shorted FeCAP made of (001)-oriented Pca21 Hf0.5Zr0.5O2 and (111)-oriented, titanium-terminated TiN electrodes, ordered-alloy film of 8 cation layers, rocksalt TiN strained to the film lattice, monodomain with sharp interfaces, P relative to cubic fluorite, 1/2 F added per outermost cation at the top interface, P directed away from the top electrode by r²SCAN+rVV10 (remark: not checked against measurements; the reference film became distorted at an interface; includes any change in the interface's reconstruction) => energy change from the stoichiometric interface (relative to F2 at 0 K, uncorrected) -4.84 eV per F added